First-principles data

Mo<sub>2</sub>SSe<sub>3</sub>, 2D form | PBEsol | cell length a: 3.236 Å | unit-cell parameter b: 5.600 Å | average distance from each atom to its closest neighbor: 2.453 Å | z<sub>max</sub> − z<sub>min</sub> of the atomic positions: 3.381 Å | minimum first-shell distance around Mo: 2.388 Å | longest center-to-vertex distance in the Mo coordination polyhedron: 2.523 Å
TiS<sub>2</sub> (space group P-3m1, no. 164) | PBE+D3(BJ) | cell length a: 3.359 Å | unit cell dimension c: 5.521 Å | ρ<sub>calc</sub>: 3.446 g/cm^3 | average distance from each atom to its closest neighbor: 2.409 Å | minimum first-shell distance around S: 2.409 Å | longest center-to-vertex distance in the S coordination polyhedron: 2.409 Å [experiment: a = 3.405, c = 5.699 Å (1T), density = 3.28 g/cm³]
Zn<sub>2</sub>Sn<sub>2</sub>C<sub>3</sub> (space group R3m, no. 160) | PBEsol | cell length a: 3.529 Å | unit cell dimension c: 27.90 Å | ρ<sub>calc</sub>: 6.690 g/cm^3 | average distance from each atom to its closest neighbor: 2.103 Å
MgZnSSe (space group P3m1, no. 156), +1% equibiaxial strain in (0001) | PBE | cell length a: 4.073 Å | unit cell dimension c: 6.595 Å | ρ<sub>calc</sub>: 3.517 g/cm^3 | average distance from each atom to its closest neighbor: 2.463 Å | minimum first-shell distance around S: 2.451 Å | longest center-to-vertex distance in the S coordination polyhedron: 2.470 Å